r²SCAN predicts that the 96 O atoms in amorphous InGaZnO4 cooled from the melt at 3 K/ps (defect-free, quenched sample 3) (remark: not checked against measurements; a learned potential made the glass) has a mean initial-state O 1s binding-energy shift (of the 13 bonded to 1 In, 1 Ga and 2 Zn, relative to the mean of all) of 0.13 eV and a mean initial-state O 1s binding-energy shift (of the 3 bonded to 1 In and 3 Zn, relative to the mean of all) of -0.28 eV.